DFT results

ScPuCl6 (space group C2/m) was studied in HSE, where its calculated band gap equals 3.54 eV.